Calculated properties

PBEsol on HSE06 geometries gives the C_O–Li_i complex in alpha-quartz silica (charge 0, spin 1/2, about C1 symmetry, nucleus: Si with 3 O at 1.61 to 1.63 Å and 1 C at 1.83 Å, 1.83 Å from the atom with the most spin) (remark: the isotropic part lacks core polarization) a ²⁹Si isotropic hf coupling (A_xx + A_yy + A_zz)/3 of 38.2 MHz and an A_dip(²⁹Si) (A∥ = A_iso + 2A_dip) of -1.42 MHz.

r2SCAN meta-GGA gives vanadium at the B position in c-boron nitride (charge state +2) (remark: such values missed their lab check) an initial-state N 1s core-level binding-energy shift relative to the perfect crystal, averaged over 4 atoms 1.7 Å from the defect center of 2.12 eV.

GGA-PBEsol gives the band of the Ru-C stretch of CH bonded to two C and Ru (one mode per cell) at the reacting site after the step RuCp2 → C10H9Ru* + H* (RuCp2 dissociates at a C-H bond of a ring) on Ir(111), with a quarter layer of O in fcc hollows (2×2) (1.0 nm² cell) (remark: the product may have lower forms) an average interatomic distance in the bonds that stretch of 2.158 Å.

r²SCAN+rVV10 gives aluminum- and hydrogen-doped tetragonal Hf0.5Zr0.5O2 (space group P42/nmc) with Al on 6.25% of the cation sites and H on 3.12% of the anion sites (fully relaxed, single Hf15Zr15Al2O62H2 SQS) (remark: the tetragonal cell is distorted, and is tetragonal only on average) an effective coordination number of Al of 4.0, a mean interatomic distance from Al to its bonded neighbors of 1.810 Å, an effective coordination number of Hf of 6.3, a mean interatomic distance from Hf to its bonded neighbors of 2.112 Å, an effective coordination number of Zr of 6.7 and a mean interatomic distance from Zr to its bonded neighbors of 2.145 Å.

rev-vdW-DF2 predicts that the band of the Mo-Cl stretch of Cl bonded to Mo (one mode per cell) at the reacting site after the step MoO2Cl2 → MoO2Cl* + Cl* on Co(0001) with no preadsorbed species (cell area 0.8 nm²) (remark: the product may have lower forms) has an average interatomic distance in the bonds that stretch of 2.275 Å.

PBEsol on r²SCAN geometries gives Pt migration by the vacancy mechanism in ZrC [Fm-3m] (on Zr's site, paired with a vacancy of Zr) (remark: not checked against measurements) an impurity–vacancy binding energy (positive if attractive) of 3.20 eV.

HSE06 ΔSCF on r²SCAN+rVV10 geometries predicts that an F atom (bonded to Hf; one of 4 alike) of intact adsorbed HfF4 on β-Si3N4(0001) with 6.0 F and 6.0 NH per nm² (coverage 0.67 per nm²) (remark: its lab check passed, but had no case like this) has a F 1s binding energy (referenced to the vacuum level of the adsorbate-free surface, calibrated to one measured line) of 690.98 eV.

PBEsol on r²SCAN geometries predicts that dissolved Zn in NiSi2 [Fm-3m] (rich limits set by the pure elements or spontaneous vacancies, ignoring other compounds) (remark: the same calculation in r2SCAN missed its lab check; this route is in doubt) has an activation energy for Si-vacancy-mediated diffusion at equilibrium under Ni-rich conditions, referenced to the most stable site of 1.49 eV and an activation energy for Si-vacancy-mediated diffusion at equilibrium under Si-rich conditions, referenced to the most stable site of 2.17 eV.

B2GP-PLYP-D3(BJ)//ωB97X-D3(BJ) predicts that the gas-phase dissociative ionization e⁻ + GaCl2(NiPr2) → GaCl2⁺ + NiPr2 + 2 e⁻ (remark: not checked against measurements) has a thermochemical threshold at 0 K of 11.37 eV.

RPBE predicts that grain-boundary diffusion of Al along the (10-13)[1-210] symmetric tilt boundary of hcp Ru (remark: the same calculation in r2SCAN missed its lab check) has an activation enthalpy of diffusion in the [1-210] direction, including any defect formation enthalpy of 2.84 eV, an activation enthalpy of diffusion in the [30-3-2] direction, including any defect formation enthalpy of 4.36 eV, a change in diffusion activation energy from bulk to boundary (direction of lowest activation energy) of -1.60 eV and a Q_gb,min − Q_bulk + E_seg of -2.08 eV.

harmonic transition-state theory on rev-vdW-DF2 predicts that CH3OH* → CH2OH* + H* on Rh(111) precovered with 11.9 O/nm² (surface cell area 1.01 nm²) (remark: this method missed its lab check on clean surfaces' barriers; the barrier may be too high, as the path starts above the reactants' lowest state; any barrier to entering the layer is left out) has a log₁₀ of the reaction probability per gas-surface collision at 300 °C, without blocking by the layer of -5.7.

r2SCAN meta-GGA predicts that vacancy-mediated migration of Ir in Al1 N1 Ti2 [P63/mmc] (occupying the Al lattice site, associated with a missing Al atom) (remark: not checked against measurements; activation energies built on it missed their lab check) has a migration energy in the (001) plane of 0.97 eV and a maximum saddle-point energy of the dopant-moving jumps, with the lowest dopant–vacancy pair as zero of 0.97 eV.

HSE06 ΔSCF on r²SCAN+rVV10 geometries gives a C atom (bonded to O and Co, and to O of the surface) of intact adsorbed Co(CO)3(NO) on hydroxylated m-HfO2(-111) with terminal and bridging OH coverages of 2.3 and 2.3 nm⁻² (at a coverage of 0.76/nm²) (remark: not checked against measurements; a bond of the surface opens; less sure, as electrons probably drifted into a level that the hole pulls down) a C 1s core-level shift with respect to the C atom bound to O and Co in gaseous Co(CO)3(NO) of -1.53 eV.

ωB97X-D3(BJ) gives the protonolysis reaction TiHI3(g) + H2(g) → TiH2I2(g) + HI(g) a Ti–H internuclear separation for the new bond in the first-listed product of 1.67 Å, a MBO of the newly formed Ti–H bond in product 1 of 0.98, a Hirshfeld charge q(Ti) in the first product of 0.34 e, an interatomic distance R(H-I) of the newly created bond in the second product of 1.61 Å and a Mayer bond index for the H-I bond formed in the second product of 0.99.

DD-PBE0 on HSE06 geometries predicts that the Al_Zn–Cu_Zn complex in wurtzite zinc oxide (charge +1, spin 1/2, about Cs symmetry, nucleus: O with 1 Al at 1.77 Å, 2 Zn at 2.01 to 2.02 Å and 1 Cu at 2.18 Å, 2.18 Å from the atom with the most spin) has a ¹⁷O Fermi contact term of 0.56 MHz, an anisotropic ¹⁷O hyperfine coupling constant b (A∥ = a + 2b) of -1.52 MHz, a nuclear quadrupole coupling constant of ¹⁷O of 0.97 MHz and a Voronoi spin population of the atom of 0.004 electrons.

r²SCAN-D4//rev-vdW-DF2 predicts that solid Ru(C8H10)(acac)2 (C8H10 has SMILES C1=CC2C=CC1CC2) (molecular solid, space group P21, 8 formula units in the primitive cell) (remark: the same calculation in rev-vdW-DF2 missed its lab check on differences between like compounds) has a static sublimation energy without vibrational contributions of 115.5 kJ/mol, an enthalpy of sublimation at 298 K, estimated as the static sublimation energy minus 2RT of 110.6 kJ/mol and a D4 term of the sublimation energy excluding zero-point and thermal effects of 80.3 kJ/mol.

r²SCAN ΔSCF gives an In atom (with a share of the trapped electrons; neighbours O at 2.14, 2.17 and 2.18 Å; H at 2.08 Å; nearest metal In at 2.85 Å; 1.69 Å from the defect) at an O vacancy holding one H (charge -1; as H on metal; the missing O was bonded to 3 In; nearest metals In at 1.7 Å, In at 1.9 Å, In at 2.2 Å, In at 3.3 Å and In at 3.7 Å) in In2O3 (amorphous) (remark: not checked against measurements; a learned potential made the glass; the structure isn't a minimum in HSE06; it may ionize in a larger cell; metals trap two of the electrons, and in HSE06 such forms are almost never as stable as charge +1; without the cell's charged background, about 0.2 eV higher per unit of positive charge) a XPS chemical shift ΔE_b of the In 3d level relative to its mean in the defect-free film of -0.21 eV.

rev-vdW-DF2 gives CH3I adsorbate on Ni2Al3(10-11), Al-terminated (remark: this method missed its lab check) an adsorption energy E_ads (negative = bound) of -0.67 eV and a formation energy w.r.t. CH4(g) + HI(g) + H2(g) of -0.01 eV.

HSE06 hybrid DFT gives Ga_Si near the interface of an a-SiO2 layer on a-InGaZnO4 (model #2) (5.7 Å into the amorphous SiO2 from interface 1, at a site bonded to 4 O, Fermi level at the VBM of amorphous InGaZnO4, against α-Ga and Si) (remark: one site in one model; a hybrid's energy for a metal is a doubtful reference; not checked against measurements) a defect formation energy in charge state 0 of 5.91 eV and a defect formation energy in charge state -1 of 6.22 eV.

RPBE-D3//r²SCAN+rVV10 gives ZrCp(NMe2)3 adsorbed on bare β-Ga2O3(010) (0.73 intact molecules per nm²) (remark: not checked against measurements; the surface is metastable, as it has a lower form; a bond of the surface opens) an adsorption energy (negative if bound) of -3.96 eV.

ωB97M-V//ωB97X-D3(BJ) predicts that the gas-phase dissociation MnCp(CO)2(PF3) → Mn(CO)2(PF3) + Cp (remark: not checked against measurements; the double hybrid and the other functionals disagree) has an energy required to break the bond at T = 0 K of 4.78 eV.

HSE06 ΔSCF on r²SCAN+rVV10 geometries predicts that a Cl atom (bonded to Nb, and to Al of the surface; one of 3 alike) of intact adsorbed NbCl5 on pristine (0001) facet of α-phase Al2O3 (at a coverage of 0.73/nm²) (remark: its lab check passed, but had no case like this; at best metastable, as a reacted form is lower) has a Cl 2p3/2 binding energy (referenced to the vacuum level of the adsorbate-free surface, calibrated to one measured line) of 204.70 eV.

r²SCAN on r²SCAN+rVV10 geometries gives the reaction Si-N + CH3OH → Si-OCH3 + H-N of one molecule with one Si-N bond in amorphous SiOCN network in which 11% of the atoms are hydrogen (simulation cell Si40O40N18C10H14) (one site chosen for a low TS energy: bond length 1.74 Å, Si under attack bound to 1 O and 3 N, departing N bound to 3 Si at 110° and 115° from the bond) (remark: barely checked against measurements; the glass is a bond-switching model; probably about 0.2 eV too low, to judge by coupled cluster on molecules; the attacked bond doesn't fully break) an energy of the transition state with respect to the separated reactants (free molecule and glass) of 0.41 eV and an energy barrier relative to the most stable pre-reaction complex at the bond of 0.86 eV.

PBEsol ΔSCF on r²SCAN+rVV10 geometries predicts that a surface Ti atom (bonded to 5 N, and to N of the adsorbate; level with the adsorbate-free surface's top heavy atom; one of 2 alike) beside the adsorbed product of the step N2H4 → NHNH2* + H* (N2H4 dissociates at a bond to H) on clean TiN(100) slab (at a coverage of 0.86/nm²) (remark: its lab check passed, but had no case like this; the program warned about the relaxation's electronic state; its calibration, in a metal, may not carry over; the product may have lower forms) has a Ti 2p3/2 binding energy (referenced to the Fermi level, calibrated to one measured line) of 454.97 eV.